According to rev-vdW-DF2, the band of the Si-O stretch of OH bonded to Si (mixed with the bend of OH bonded to Si; one mode per cell) at the reacting site after the step O-Hf(OMe)3* → O-HfH(OMe)2* + H2C=O (earlier: Hf(OMe)4 monomer binds at O-H and loses OMe as MeOH) on α-cristobalite SiO2(101) surface with 4.9 single silanol groups per nm² (1.6 nm² cell) (remark: not checked against measurements; the product may have lower forms) has an IR band intensity per simulation cell (electric field along the surface normal) of 38 km/mol.